Simulation summary

At the r²SCAN level, a C atom occupying a N lattice site (site 6 of 6) in InGaN$_{2}$ (Cm) (1 in every 18 substituted) shows a substitution energy of 3.17 eV.
At the r2SCAN+rVV10 level, a Re atom occupying a Mo lattice site in WMoS$_{4}$ (P$\bar{6}$m2) (1 in every 4 substituted) (remark: doubtful: it includes the strain energy of another functional's geometry) shows a substitution energy of 2.04 eV.
At the LDA level, a S atom occupying a Br lattice site in a sheet of MoAsBr (1 in every 12 substituted) (remark: doubtful: it includes the strain energy of another functional's geometry) shows a substitution energy of -0.73 eV.
At the PET-OMat-S (machine-learned potential) level, a Ga atom occupying a Ti lattice site in titanium dioxide (TiO$_{2}$) (Fd$\bar{3}$m) (1 in every 8 substituted) shows a substitution energy of 5.76 eV.
At the GGA-PBEsol level, C on a lattice site (site 4 of 4) in silicon (Si) (P$\bar{1}$) (1 in every 32 substituted) shows a substitution energy of 1.10 eV.
According to LDA, a Fe atom occupying a Ni lattice site in IrCo$_{2}$NiAl$_{4}$ (P4/mmm) (1 in every 4 substituted) (remark: doubtful: it includes the strain energy of another functional's geometry) has a substitution energy of 0.37 eV.
According to GGA-PBE, a Cu atom occupying a Mg lattice site in MgCdSn$_{2}$O$_{6}$ (R3) (1 in every 4 substituted) has a substitution energy of 5.33 eV.
According to WC, a Zn atom occupying an Al lattice site (5-fold site) in BaAl$_{4}$ (I4/mmm) (1 in every 20 substituted) (remark: doubtful: it includes the strain energy of another functional's geometry) has a substitution energy of -0.15 eV.
According to r²SCAN, a Cd atom occupying a Ga lattice site in In$_{2}$GaP$_{3}$ (I$\bar{4}$m2) (at a (001) biaxial strain of -1% (ordered structure's axes), site fraction 1/5) (remark: doubtful: it includes the strain energy of another functional's geometry) has a substitution energy of 1.41 eV.
At the r²SCAN level, a Ta atom occupying a Zr lattice site in AlB2-type zirconium diboride (1 in every 8 substituted) shows a substitution energy of 1.07 eV.
According to PET-OMat-S (machine-learned potential), a Hg atom occupying an Al lattice site (site 1 of 5) in Al$_{5}$As$_{4}$Sb (R3m) (1 in every 20 substituted) has a substitution energy of 1.35 eV.
According to GGA-PBE, a Mg atom occupying a Ga lattice site (next to 3 As and 1 Sb) in Ga$_{3}$AsSb$_{2}$ (P3m1) (1 in every 12 substituted) (remark: doubtful: it includes the strain energy of another functional's geometry) has a substitution energy of -0.22 eV.
According to PET-OMAD-S (machine-learned potential), Sb on a lattice site (site 2 of 2) in selenium (Se) (C2) (+2% biaxial strain in the (11$\bar{2}$0) plane, 1/24 doping) has a substitution energy of -0.24 eV.
According to r²SCAN, a Ga atom occupying a Si lattice site in wurtzite silicon carbide (1 in every 18 substituted) (remark: doubtful: it includes the strain energy of another functional's geometry) has a substitution energy of 2.64 eV.
According to MACE-MPA-0 (machine-learned potential), a Bi atom occupying a Sb lattice site in Hf$_{3}$Sb (P6$_{3}$/mmc) (1 in every 6 substituted) has a substitution energy of 0.96 eV.
At the r²SCAN level, a Pd atom occupying a Ge lattice site in TiGeO$_{4}$ (Cmmm) (1 in every 4 substituted) (remark: doubtful) shows a substitution energy of 4.04 eV.
According to GGA-PBEsol, a vanadium atom occupying a Mo lattice site in TaNbMo$_{2}$Al$_{12}$ (Pmmm) (1 in every 4 substituted) has a substitution energy of -0.19 eV.
According to PET-MAD-S 1.6 (machine-learned potential), a Cd atom occupying a Li lattice site in LiNbS$_{3}$ (R$\bar{3}$) (1 in every 6 substituted) has a substitution energy of 0.95 eV.
At the GGA-PBEsol level, a Ti atom occupying a Hf lattice site in C15 HfZn$_{2}$ (Fd$\bar{3}$m) (1 in every 8 substituted) (remark: doubtful) shows a substitution energy of -0.08 eV.
According to r²SCAN, a Cl atom occupying an O lattice site in manganese(II) oxide (MnO) (R$\bar{3}$m) (1 in every 14 substituted) (remark: doubtful) has a substitution energy of 4.48 eV.
According to r²SCAN, Ag substituting for Mn in MnAl2O4 spinel (Fd-3m) (1 in 8) has a substitution energy of 4.73 eV.
At the r2SCAN+rVV10 level, a Zr atom occupying a Ti lattice site in HfTiCl$_{8}$ (P2) (1 in every 4 substituted) (remark: doubtful: it includes the strain energy of another functional's geometry) shows a substitution energy of -1.31 eV.
According to GGA-PBEsol, Al substituting for Zn (site 2 of 3) in MgZn3O4 (P3m1) (under -2% of biaxial strain in the (0001) plane, 1 in 12) (remark: doubtful) has a substitution energy of -2.71 eV.
At the PET-MAD-S 1.6 (machine-learned potential) level, Sb substituting for Ge (next to 4 Ge) in Ge3Si (R3m) (1 in 21) shows a substitution energy of 0.73 eV.